crystal & system & theory & remark & result \\
\hline
gaseous AlCl3 & name: aluminium trichloride & G0W0@ωB97X-D3(BJ)//ωB97X-D3(BJ) & not checked against measurements & electron binding energy of occupied level 2, numbered downward from the highest with degenerate levels taken together 12.7 eV; electron binding energy of occupied level 3, numbered downward from the highest with degenerate levels taken together 13.3 eV; electron binding energy of occupied level 4, numbered downward from the highest with degenerate levels taken together 14.2 eV; electron binding energy of occupied level 5, numbered downward from the highest with degenerate levels taken together 16.0 eV; electron binding energy of occupied level 6, numbered downward from the highest with degenerate levels taken together 25.4 eV; electron binding energy of occupied level 7, numbered downward from the highest with degenerate levels taken together 25.9 eV \\
a shorted capacitor of polar (Pca21) HfO2 (001) between W(110) electrodes & 8 cation planes thick, bcc W strained to fit the film, abrupt single-domain model, polarization counted from cubic fluorite, polarized from bottom to top, with one O moved from the film's outermost layer into the electrode at the top interface, one per 79 Å², neutral cell, planes counted from the interface that the polarization points away from & r2SCAN+rVV10 & not checked against measurements & out-of-plane polar displacement of cations relative to anions in cation layer 2 0.29 Å; out-of-plane polar displacement of cations relative to anions in cation layer 3 0.30 Å; out-of-plane polar displacement of cations relative to anions in cation layer 4 0.30 Å; out-of-plane polar displacement of cations relative to anions in cation layer 5 0.30 Å; out-of-plane polar displacement of cations relative to anions in cation layer 6 0.31 Å; out-of-plane polar displacement of cations relative to anions in cation layer 7 0.31 Å \\